Computed values

DFT-r2SCAN run on Y2ZrPd9 (space group P4/mmm, #123) finished: average volume per atom = 16.8 Å^3/atom
DFT-r2SCAN run on Ta5W4Cu (space group P4/mmm) finished: average volume per atom = 16.5 Å^3/atom
r²SCAN+rVV10 run on Sr2PtBr (space group P21/m, #11) finished: average volume per atom = 29.6 Å^3/atom
DFT-r2SCAN run on K3RhO4 (space group P-1, #2) finished: average volume per atom = 17.0 Å^3/atom